* TiPdIrAu [I-4m2], on the lattice of TiPdNiAu: SevenNet-0 (machine-learned potential) (remark: without LO-TO splitting) highest Γ-point phonon frequency 180 1/cm
* ZnMg5O6 [P4/mmm]: hybrid DFT (HSE06) calculated bandgap 4.70 eV